{"compound": "α-alumina", "space_group": "R-3c", "system": "gallium–copper defect pair (Ga_Al–Cu_i), charge +3, spin 1, about C1 symmetry, nucleus: O with 1 Cu at 1.92 Å and 4 Al at 1.92 to 2.12 Å, 1.92 Å from the atom with the most spin", "method": "r2SCAN on HSE06 geometries", "remark": "in a test radical the isotropic part was over 25% off the all-electron value", "a_iso(¹⁷O) [MHz]": -21.8, "anisotropic part b of the ¹⁷O hyperfine interaction (A∥ = a_iso + 2b) [MHz]": -15.0}
{"compound": "monoclinic zirconia", "space_group": "P2_1/c", "system": "aluminum–hydrogen defect pair (Al_Zr–H_i), charge -1, spin 1/2, about C1 symmetry, nucleus: O with 4 Zr at 2.16 to 2.28 Å, 2.18 Å from the atom with the most spin", "method": "r2SCAN on HSE06 geometries", "remark": "this charge is never the stable one; in a test radical the isotropic part was over 25% off the all-electron value", "a_iso(¹⁷O) [MHz]": -3.09, "anisotropic part b of the ¹⁷O hyperfine interaction (A∥ = a_iso + 2b) [MHz]": -5.67}